Computed values

[MACE-MPA-0 (machine-learned potential)] tetragonal Zr₂Ni(1 0 1) (I4/mcm), 4.0 Å slab: surface energy per unit area = 1.72 J/m2
[DFT-PBE] GaBAs2 (P3m1), (11-20) surface, 7.4 Å film: surface energy per unit area = 0.26 J/m2
[SevenNet-0 (machine-learned potential)] monoclinic Fe₂CoNi(0 1 0) (Cm), 5.0 Å slab: surface energy per unit area = 2.41 J/m2
[PBEsol+U] CoNbO4 (C2/m), (100) surface, 5.8 Å film (remark: doubtful: it includes the strain energy of another functional's geometry): surface energy per unit area = 0.96 J/m2
[DFT-PBE] orthorhombic ordered Hf₀.₅Ti₀.₅Si(1 0 0) (Pmn2₁), 7.4 Å slab (remark: doubtful: it includes the strain energy of another functional's geometry): surface energy per unit area = 1.87 J/m2
[DFT-PBEsol] monoclinic MoCrSi₂(0 0 1) (P2₁), 9.4 Å slab: surface energy per unit area = 2.50 J/m2
[DFT-r2SCAN] LiGaAsI (R3m), (11-20) surface, 6.2 Å film (remark: doubtful: it includes the strain energy of another functional's geometry): surface energy per unit area = 0.44 J/m2
[PET-OMat-S (machine-learned potential)] rhombohedral TiNbRu₄Al₂(101̄0) (R3̄m), 5.0 Å slab: surface energy per unit area = 2.62 J/m2
[PET-OMAD-S (machine-learned potential)] trigonal ordered Ga₀.₇₅Al₀.₂₅As(112̄0) (P3m1), 10.0 Å slab: surface energy per unit area = 0.62 J/m2
[DFT-r2SCAN] lautite (CuAsS) (Pnma), (010) surface, 5.6 Å film: surface energy per unit area = 0.50 J/m2
[DFT-PBEsol] monoclinic Al₂B₂As₃Sb(0 1 0) (Cm), 9.3 Å slab: surface energy per unit area = 0.65 J/m2
[DFT-PBE] L10 NiPt (P4/mmm), (110) surface, 3.8 Å film: surface energy per unit area = 2.03 J/m2